Calculated properties

NiFe in R-3m by LDA (remark: doubtful: it includes the strain energy of another functional's geometry) => energy per atom referenced to the P42/mmc structure 38.82 meV per atom